First-principles data

1. ordered Ge0.625Si0.375 (Cm), -1% biaxial strain in the (010) plane: HSE06 longest distance from Si to its first shell of neighbours 2.407 Å, strain normal to the (010) plane 0.455 %
2. BaBeGeO4 (Cm): SevenNet-0+D3(BJ) (machine-learned potential) volume 14.6 Å³/atom
3. Hg2Mg4S3Se3 (P3m1): SOGGA (remark: doubtful) mean electronic relative permittivity 6.484, long-wavelength refractive index (mean over directions) 2.546
4. Sc2In3AlN6 (C2/m): PBEsol electron effective mass 0.22 m_e
5. SnGe8Si3 (Pmm2): r²SCAN+SOC (remark: doubtful: the gap is so narrow that the bands may be inverted) electron effective mass 0.28 m_e
6. Nb2NiAl3 (P63/mmc): HSE06 (remark: without LO-TO splitting) highest zone-center phonon 540 cm-1
7. RbKCa2P2 (P4mm): PBEsol on HSE06 bands + SOC electron mobility at 300 K (mean over directions) 82.43 cm²/(V s), electron mobility at 300 K (in the basal plane) 86.00 cm²/(V s), electron mobility at 300 K (along c) 75.29 cm²/(V s)
8. CdN6 (C2), +1.2% uniaxial strain along [100]: PBEsol volume 14.7 Å³/atom
9. SnHfSi2O8 (Cmmm): r²SCAN+rVV10 volume 9.9 Å³/atom
10. ordered GaAs0.5Sb0.5 (P3m1), at 6 GPa: PET-OMAD-S (machine-learned potential) lowest optical phonon at the zone centre (negative if imaginary) 26.49 cm⁻¹
11. RbAgHfF6 (P312): PBEsol volume 20.0 Å³/atom
12. CdBe2S2Se (Imm2): PET-OMat-S (machine-learned potential) formation energy -0.81 eV/atom
13. KSe (P63/mmc), on the lattice of KTe: Hartree-Fock lowest optical phonon at the zone centre (negative if imaginary) 16.47 cm⁻¹
14. HfInSeS (R3m): optB88-vdW volume 24.9 Å³/atom
15. WMoRu4Ir2 (Amm2): PBEsol elastic Debye temperature 502.3 K
16. Mo3N (P6322), on the lattice of Ti3N: MACE-MPA-0 (machine-learned potential) lowest optical phonon at the zone centre (negative if imaginary) 72.54 cm⁻¹